Relaxed structures from a DFT study of the aqueous oxidation of the Si-Si bond of Si(OH)3-Si(SiH3)3 (a cluster model of silicon) by HO2⁻; 3 further explicit waters, multistep oxidation

They can include metastable forms and fragments. Learned potentials proposed many of the starting structures.

The reactants' complex (19 H, 8 O and 5 Si atoms, charge -1, singlet), relaxed in B3LYP-D4 in a continuum of water:
32
pbc="F F F"
O 0.249 1.605 -0.813
Si 0.83 0.173 -1.227
O 2.428 0.015 -0.812
O 0.876 -0.097 -2.873
Si -0.396 -1.592 -0.264
Si -2.696 -1.199 -0.453
Si 0.137 -1.887 1.998
Si 0.1 -3.586 -1.388
O 2.094 3.193 0.121
O 2.879 2.204 0.824
O 1.322 1.947 2.973
O -1.947 2.463 -2.087
O -0.949 2.047 1.509
H 1.354 2.629 -0.292
H 2.732 0.703 -0.173
H 0.025 -0.168 -3.332
H -3.078 -0.972 -1.873
H -3.491 -2.35 0.055
H -3.087 0.006 0.329
H 1.61 -2.004 2.176
H -0.487 -3.126 2.536
H -0.336 -0.744 2.823
H -0.594 -4.755 -0.782
H 1.563 -3.86 -1.359
H -0.318 -3.497 -2.814
H 2.362 2.077 1.674
H 1.403 1.083 3.404
H 0.438 1.93 2.517
H -1.113 2.146 -1.641
H -1.751 2.423 -3.034
H -0.545 1.83 0.617
H -1.616 1.361 1.662

The products' complex (19 H, 8 O and 5 Si atoms, charge -1, singlet), relaxed in B3LYP-D4 in a continuum of water:
32
pbc="F F F"
O -0.216 1.78 0.169
Si 1.271 1.217 0.192
O 2.275 1.841 -0.961
O 2.102 1.509 1.586
Si 0.151 -1.651 -0.199
Si -1.917 -1.13 0.794
Si 1.007 -3.555 0.88
Si -0.205 -2.168 -2.466
O -1.471 2.426 2.338
O 1.258 -0.432 -0.048
O 1.043 1.662 -3.42
O 0.494 1.249 3.797
O -1.368 1.783 -2.161
H 1.16 0.792 -3.829
H 1.924 1.781 -1.883
H 1.589 1.405 2.424
H -2.729 -0.17 0.003
H -1.735 -0.597 2.169
H -2.699 -2.396 0.9
H 1.196 -3.306 2.336
H 0.063 -4.694 0.72
H 2.322 -3.955 0.309
H 1.088 -2.358 -3.179
H -0.987 -3.43 -2.573
H -0.962 -1.094 -3.163
H -1.859 0.952 -2.242
H -1.443 3.392 2.397
H 0.117 1.66 -3.061
H 0.765 1.801 4.546
H -0.276 1.724 3.386
H -0.964 1.764 -1.229
H -0.995 2.196 1.469

An intermediate (19 H, 8 O and 5 Si atoms, charge -1, singlet), relaxed in B3LYP-D4 in a continuum of water:
32
pbc="F F F"
O -0.017 0.58 -1.855
Si -0.283 1.217 -0.311
O -0.813 2.825 -0.362
O -1.937 0.647 -0.117
Si 0.363 -0.188 1.515
Si 2.134 0.62 2.811
Si -1.384 -0.719 2.981
Si 1.129 -2.214 0.628
O 1.448 1.708 -0.121
O 1.91 2.789 -1.018
O 2.265 1.047 -3.131
O -2.774 -1.83 -0.73
O -1.868 -1.005 -3.183
H 1.408 0.741 -2.726
H -0.077 3.428 -0.553
H -2.582 1.163 -0.626
H 1.922 2.041 3.204
H 3.432 0.542 2.088
H 2.297 -0.154 4.076
H -0.889 -1.447 4.185
H -2.073 0.508 3.47
H -2.413 -1.583 2.342
H 1.632 -3.153 1.671
H 2.246 -1.979 -0.33
H 0.052 -2.928 -0.116
H -0.747 0.085 -2.292
H 2.172 2.279 -1.825
H 2.911 0.359 -2.909
H -2.434 -0.954 -0.399
H -2.163 -2.49 -0.37
H -2.276 -1.401 -2.374
H -2.591 -0.533 -3.624
